- pyrite-type GeN2 [Pa-3]: DD-r2SCANH with spin-orbit coupling excess of the least direct gap over the band gap by DD-r2SCANH 0.52 eV
- UWO5 [P2221]: r2SCAN meta-GGA volume 14.2 Å³/atom
- NaV(HPO4)(PO4) [Pc]: r2SCAN+U (remark: without scattering by spins) lattice thermal conductivity along a at 300 K by the Boltzmann equation in r2SCAN+U 3.57 W/(m K), lattice thermal conductivity along b at 300 K by the Boltzmann equation in r2SCAN+U 2.53 W/(m K), lattice thermal conductivity along c at 300 K by the Boltzmann equation in r2SCAN+U 2.32 W/(m K), lattice thermal conductivity in its best direction at 300 K by the Boltzmann equation in r2SCAN+U 3.62 W/(m K), mean lattice thermal conductivity with one isotope of each element at 300 K by the Boltzmann equation in r2SCAN+U 2.63 W/(m K)
- LiCd2InS4 [Cm]: PBEsol, with the gap widened to HSE06's electronic permittivity with the gap widened to HSE06's 4.8, static permittivity with the gap widened to HSE06's 8.5
- BaIrGe3 [I4mm]: r2SCAN meta-GGA coherence length without defects in r2SCAN 2681 nm, London penetration depth without defects in r2SCAN 60 nm, product of λ and the phonons' mean square energy in r2SCAN 99 meV², logarithmic mean energy of the phonons that couple in r2SCAN 13.7 meV
- TiSnO4 [Cmm2]: HSE06 hybrid DFT calculated band gap 3.61 eV
- Sr6LaMn(BO3)6 [P-1]: r2SCAN+U energy of formation -3.10 eV/atom
- Sr3GaN3 [P63/m]: DD-RSH-CAM with spin-orbit coupling calculated excess of the least direct gap over the band gap by DD-RSH-CAM 0.10 eV